amorphous InGaZnO4, O atom (bonded to 1 In and 2 Ga at 1.88 to 2.21 Å), defect-free, quenched sample 1 by LAK on r2SCAN geometries (remark: such values missed their lab check; a learned potential made the glass) → quadrupole coupling C_Q of ¹⁷O 5.29 MHz